{"compound": "ZrLi", "space_group": "Pm-3m", "method": "MACE-MPA-0 (machine-learned potential)", "average volume per atom [Å^3/atom]": 18.8}